- ZnMgPd10 in C2/m, No. 12: r²SCAN frequency of the lowest Γ-point optical mode (negative values denote imaginary frequencies) 92.46 cm^-1
- Cu2NiSr in R3m, No. 160: vdW-DF-cx cell volume per atom 19 Å³ per atom
- Pt2ScLa in Amm2, No. 38, fixed LaYPt2 cell: HISS calculated band-gap energy 0.0 eV
- YNaSSe in R3m, No. 160: GGA-PBEsol cell volume per atom 23 Å³ per atom